Tl2MgMnO6 in R3 by DFT (r2SCAN) → mean atomic spin moment of manganese including its induced spin density 3 μB
VZn3 in R-3m by DFT (r2SCAN) → mean atomic spin moment of vanadium including its induced spin density 1.51 μB